Computed values

compound	theory	remark	result
rhombohedral Pt2Te3(0001)/trigonal La2O2S(0001) stack	r²SCAN+rVV10	this method failed a lab check: work of separation	W_sep 0.51 J m-2
rhombohedral TlSbTe2(0001)/orthorhombic Ag3AsS4(010)	r²SCAN+rVV10 with HSE06 band edges	-	Ev(TlSbTe2) - Ev(Ag3AsS4) 1.66 eV